PBEsol predicts that zirconium orthosilicate (ZrSiO₄) in F222, no. 22 has a formation energy from the elements of -2.91 eV/atom. In the lab, ZrSiO4 (zircon, I41/amd) shows a formation enthalpy of -2033.4 kJ/mol.
LDA predicts that Co₃Cu₄ in R3̄m, no. 166 has an electronic density of states near the Fermi level (within about 0.2 eV) of 1.020 states/eV per atom, a spin polarization near the Fermi level of -59.39 % and a highest spin magnetic moment among all atomic sites of 1.387 μB.
rVV10 gives ottemannite Sn2S3 in Pnma (+1% biaxial strain in the (010) plane) a harmonic average of the effective mass of holes over crystal directions of 0.750 m_e, a strain energy of 0.748 meV per atom and a mean biaxial stress (tension positive) of 0.477 GPa.
PBE gives Ga4S3Te3 in Immm a formation energy from the elements of -0.14 eV/atom.